Computed values

LAK run on tetragonal Ta2HfC3 in I4/mmm, tetragonal, neutral Hf antisite on the Ta site, 30-atom cell, from the pure elements (remark: doubtful: it includes the strain energy of another functional's geometry) finished: formation energy = -0.93 eV
GGA-PBEsol run on orthorhombic AlGa3P4 in Pmm2, orthorhombic, neutral native Ga interstitial, 32-atom cell, from the pure elements finished: formation energy = 3.41 eV
GGA-PBE run on tetragonal Zr2SiGeO8 in I-4, tetragonal, neutral Zr vacancy (site 2 of 2), 24-atom cell, from the pure elements (remark: doubtful: it includes the strain energy of another functional's geometry) finished: formation energy = 16.20 eV
SevenNet-0+D3(BJ) (machine-learned potential) run on MgAl2SiO6 in P-3m1, neutral Mg-on-Al antisite, 40-atom cell, from the pure elements finished: formation energy = 3.06 eV
PET-OMAD-S (machine-learned potential) run on Hf2NbTi3C6 in C2/m, neutral C vacancy (next to 2 Hf, 1 Nb and 3 Ti), 24-atom cell, from the pure elements finished: formation energy = 1.17 eV
PET-MAD-S 1.6 (machine-learned potential) run on Zn2STe in R3m, neutral Zn-on-Te antisite, 28-atom cell, from the pure elements finished: formation energy = 3.05 eV
r²SCAN run on C54-TiSi2, neutral Ti vacancy, 36-atom cell, Si-rich (remark: doubtful: it includes the strain energy of another functional's geometry) finished: formation energy = 2.53 eV
GGA-PBEsol run on tetragonal CuW in P4/mmm, tetragonal, neutral Cu antisite on the W site, under -3% of biaxial strain in the (001) plane, 32-atom cell, W-rich finished: formation energy = -0.61 eV
r²SCAN+rVV10 run on PbS in P63mc, neutral S vacancy, 36-atom cell, Pb-rich (remark: doubtful) finished: formation energy = 1.01 eV
DFT-LDA run on trigonal Cd2SeTe in P3m1, trigonal, neutral Se antisite on the Te site, 36-atom cell, from the pure elements (remark: doubtful: it includes the strain energy of another functional's geometry) finished: formation energy = -0.27 eV
r²SCAN run on Si4C3Ge in P-4m2, neutral F interstitial, 32-atom cell, from the pure elements finished: formation energy = -1.79 eV
r²SCAN+D3(BJ)-ATM run on rhombohedral AlInSc2O6 in R3, rhombohedral, neutral O vacancy (site 1 of 2), 40-atom cell, from the pure elements finished: formation energy = 6.16 eV
GGA-PBEsol run on tetragonal TiCu4P2As2 in P4/mmm, tetragonal, neutral Ti vacancy, 36-atom cell, from the pure elements finished: formation energy = 3.15 eV
SevenNet-l3i5 (machine-learned potential) run on trigonal SnTiSe4 in P-3m1, trigonal, neutral Ti antisite on the Sn site, 24-atom cell, from the pure elements (remark: doubtful: it includes the strain energy of another functional's geometry) finished: formation energy = -2.73 eV
r²SCAN+rVV10 run on monoclinic Mo2W3N5 in Cm, monoclinic, neutral interstitial B atom, 30-atom cell, from the pure elements finished: formation energy = 2.68 eV
GGA-PBEsol run on β-Ga2Se3 in Cc, monoclinic, neutral native Ga interstitial, 30-atom cell, Se-rich finished: formation energy = 3.24 eV